formula	symmetry	case	theory	result
PbHg2ZnS4	#160	with the lattice vectors of CdHg2ZnS4	HISS+SOC	calculated smallest direct gap 1.977 eV
WV3C4	#187	-	DFT (PBEsol)	bulk modulus 321 GPa
LiAg2Ga3O6	#12	-	r2SCAN meta-GGA	static dielectric constant 11.1
YHfPtPd	#216	-	PBEsol+DMFT	largest lasting moment of a d shell in the paramagnet 0.000 μB; largest instantaneous moment of a d shell 0.768 μB; mass enhancement of the quasiparticles 1.004